{"compound": "reaction Ru(tmm)(CO)3* + O* → Ru(tmm)(CO)2* + CO2* on Ru(10-15) precovered with 8.9 O per nm²", "system": "1.69 nm² cell, tmm: trimethylenemethane", "method": "RPBE//rev-vdW-DF2", "remark": "the layer rearranges into a higher form than its reference, and a lower one may exist; an adsorbed state may be short-lived; the layer rearranges into a lower form than its reference; the layer has a lower arrangement that the search missed; the barrier may be far too high, as the path may not begin at the reactant's lowest pose; the search may have missed a lower arrangement of the layer; the barrier may be too low, as DFT didn't follow the whole path; DFT didn't follow the whole path", "activation energy Ea (reference: reactants adsorbed separately) [eV]": 1.76}
{"compound": "reaction Ir(hfac)(CO)2* + O* → Ir(CF3C(O)CC(CF3)O)(CO)2* + OH* on Ir(111) precovered with 5.0 O per nm²", "system": "1.61 nm² cell, hfac: hexafluoroacetylacetonate", "method": "RPBE//rev-vdW-DF2", "activation energy Ea (reference: reactants adsorbed separately) [eV]": 2.79}
{"compound": "reaction ZrCp2Cl2* + Al(CH3)2* → ZrCp2Cl* + Al(CH3)2Cl* on Al-terminated D023-ZrAl3(110)", "method": "RPBE//rev-vdW-DF2", "remark": "only an estimate, as no saddle converged", "activation energy Ea (reference: reactants adsorbed separately) [eV]": 0.71}
{"compound": "reaction Mo((CH3)3CN)2Cl2* + Al* → Mo((CH3)3CN)2Cl* + AlCl* on Mo(110) precovered with 14.3 Al per nm²", "system": "A = 1.75 nm²", "method": "r2SCAN+rVV10//rev-vdW-DF2", "remark": "the same calculation in rev-vdW-DF2 missed its lab check on clean surfaces' barriers; an adsorbed state may be short-lived; it may split as it lands", "activation energy Ea (reference: reactants adsorbed separately) [eV]": 0.60}
{"compound": "*CHC(O)O + *O → *CC(O)O + *OH on Rh(100)", "method": "RPBE//rev-vdW-DF2", "activation energy Ea (reference: reactants adsorbed separately) [eV]": 0.84}
{"compound": "reaction Ru(acac)2(CO)2* + H* → Ru(acac)(CO)2* + Hacac* on Al/Ru-terminated RuAl(110)", "system": "Hacac: acetylacetone (enol), acac: acetylacetonate", "method": "RPBE//rev-vdW-DF2", "remark": "the saddle is only one stage's, and another may be higher; DFT didn't follow the whole path", "activation energy Ea (reference: reactants adsorbed separately) [eV]": 1.79}